Computed values

Compound; Space group; System; Functional; Remark; Energy of formation [eV/atom]
NiPtPd2Si4; Pm; superlattice with 1/1 periodicity; MACE-MPA-0 (machine-learned potential); -; -0.57
ScInAlGaO6; R3; superlattice with 1/1 periodicity; PBEsol; doubtful: it includes the strain energy of another functional's geometry; -2.58
Ga2TeSe; -; sheet; SevenNet-0 (machine-learned potential); doubtful: it includes the strain energy of another functional's geometry; -0.46
Pb2Sn2TeSSe2; P4/mmm; superlattice with 2/2 periodicity; PBEsol; -; -0.43
Ge2SiCAs4O2; P1; superlattice with 2/2 periodicity; MACE-MPA-0 (machine-learned potential); -; -0.29
VCrMo2N4; P-3m1; superlattice with 1/1 periodicity; LDA; doubtful: it includes the strain energy of another functional's geometry; -1.01
WGeSi; Cmmm; -; PBE; -; -0.10
ZnCdC2O6; R-3; superlattice with 1/1 periodicity; PBE+D3(BJ); doubtful: it includes the strain energy of another functional's geometry; -1.39